a single Mo adatom on Co(0001) with Sb in a quarter of its top layer was studied in transition-state theory on r2SCAN+rVV10 with RPBE's prefactor (remark: not checked against measurements; the adatom is metastable, as it's lower once it enters or rearranges the surface; the added element's arrangement is assumed; the prefactor is assumed, and may be tenfold off), where its exchange rate per path with a surface atom at 25 °C equals 1.4 s⁻¹, its exchange rate per path with a surface atom at 100 °C equals 380 s⁻¹, its exchange rate per path with a surface atom at 250 °C equals 230000 s⁻¹ and its exchange rate per path with a surface atom at 400 °C equals 8e+06 s⁻¹. Within HSE06 on r2SCAN+rVV10 geometries, Hf0.5Zr0.5O2:Sc (Pca2₁, 6.25% cation-site substitution, 1.56% of O sites vacant for charge balance) ((001) layer, +1% biaxial strain, one quasi-random Hf15Zr15Sc2O63 structure, lowest polarization-inversion path found with no constraint on the path, 32 formula units) (remark: not checked against measurements; the path passes a structure below both polar states) is found to have a ferroelectric switching barrier of 11.7 meV per formula unit.